DFT results

With r2SCAN+D3(BJ), we obtain for TaS₄ (space group No. 15) an a-axis lattice constant of 13.29 Å, a b lattice parameter of 10.43 Å, a lattice constant c of 6.996 Å and a ∠(a, c) of the conventional cell of 113.5 °.
Calculations on the Al₄Mg₂Sr₃ (010) surface (space group No. 12) (4.8 Å film) with vdW-DF3-opt1 yield a work function φ of 2.68 eV.
Calculations on Ti substituting for Hf in HfCuGe2 (space group P4/nmm) (1 in 8) with r2SCAN+SOC yield a density of states within about 0.4 eV of the Fermi energy of 0.361 states/eV per atom.
Calculations on a two-dimensional (2D) nanosheet of lead(II) iodide (space group No. 156) (1 layer) with HSE12 yield an ionization potential of 7.07 eV.
With HSE12, we obtain for sulfur incorporated on the phosphorus sublattice in ordered Ga₀.₇₅Al₀.₂₅P₀.₂₅As₀.₇₅ (space group No. 156) (1 in 4) a calculated HOMO-LUMO gap of 0.000 eV.
Calculations on the (101) surface of TaMoN (space group P4/nmm) (8.6 Å film) with HSE06 yield a density of states within about 0.2 eV of the Fermi energy of 0.344 states/eV per atom.
With r2SCAN+D3(BJ), we obtain for antimony incorporated on the magnesium sublattice (site 2 of 3) in ordered Mg₀.₆₂₅Zn₀.₃₇₅O (space group No. 10) (1 in 10) (remark: doubtful: a missing or small moment may come from starting with too little spin, or none) a substitution energy of 8.75 eV.
Calculations on Ti2TaNbAl12 (space group P4/mmm) with PBEsol yield a K0 of 123 GPa.